Computed values

r2SCAN+rVV10 run on amorphous MoO3 with an OH density of 4.1 nm⁻², as a model of native Mo oxide, MoO2Cl2 adsorbed on a full inhibitor layer of aniline (bound by aniline + OH* → C6H6N* + H2O; 2.7 per nm²), simulation cell cross-section 1.46 nm² (remark: one patch of a glass that a learned potential made) finished: minimum Mo(molecule)–O(surface) distance = 2.25 angstrom, vertical distance of the precursor's Mo above the undisturbed layer's highest heavy atom = -3.3 angstrom, sum of the Bader net atomic charges over the adsorbed molecule = -0.08 e
r2SCAN+rVV10 run on a-SiO2 slab with 4.1 surface OH per nm², MoOF4 adsorbed on a full inhibitor layer of (dimethylamino)trimethylsilane (bound by SiMe3(NMe2) + H* → SiC3H9* + C2H7N; 2.8 per nm²), less one molecule per cell,, simulation cell cross-section 1.45 nm² (remark: one patch of a glass that a learned potential made; the slab has a lower form) finished: minimum Mo(molecule)–O(surface) distance = 2.41 angstrom, vertical distance of the precursor's Mo above the undisturbed layer's highest heavy atom = -0.1 angstrom, sum of the Bader net atomic charges over the adsorbed molecule = -0.08 e